DFT results

Crystal; System; Method; Remark; Result
unsupported (100) nanosheet comprising 6 cationic layers of antipolar Pbca-Hf0.5Zr0.5O2; indexed on a 10.0 × 5.2 × 5.1 Å cell, Hf and Zr in alternate planes, with 2 H2O taken up on each face per 27 Å² cell; r2SCAN on r2SCAN+rVV10 geometries; not checked against measurements; "relative energy (references: bulk monoclinic P21/c and free H2O, 0 K) 2.5 meV per cation; parent-crystal ΔE vs. bulk monoclinic (P21/c) 40.9 meV per cation"
free-standing HfO2 slab (parent phase: monoclinic P21/c, orientation: (-111), cation layers: 2); with 4 H2O taken up on each face per 44 Å² cell; r2SCAN+rVV10; not checked against measurements; relative energy (references: bulk monoclinic P21/c and free H2O, 0 K) -272.1 meV per cation
polar o-phase (Pca21) ZrO2 (010) film with 6 layers of metal ions and vacuum on both sides; polar axis c, with 1 H2O taken up on each face per 27 Å² cell; HSE06 on r2SCAN+rVV10 geometries; not checked against measurements; "relative energy (references: bulk monoclinic P21/c and free H2O, 0 K) 271.9 meV per cation; parent-crystal ΔE vs. bulk monoclinic (P21/c) 62.7 meV per cation"